Calculated properties

Crystal  Symmetry  Case  Method  900 K Seebeck coefficient when doped to 1e+18 carriers per cubic centimeter [uV/K]  900 K Seebeck coefficient when doped to 1e+19 carriers per cubic centimeter [uV/K]  900 K Seebeck coefficient when doped to 1e+20 carriers per cubic centimeter [uV/K]  900 K Seebeck coefficient when doped to 1e+21 carriers per cubic centimeter [uV/K]
Ge3La6S14  P3  holes  r²SCAN + SOC  666  472  272  51